First-principles data

Crystal & Space group & Functional & Carrier concentration n = p in the undoped material at 300 K [cm⁻³] & Carrier concentration n = p in the undoped material at 600 K [cm⁻³] & Carrier concentration n = p in the undoped material at 900 K [cm⁻³] \\
\hline
Sr2SnBiP & P21/m & HSE06 with spin–orbit coupling & 2.4e+15 & 4.1e+17 & 3.3e+18 \\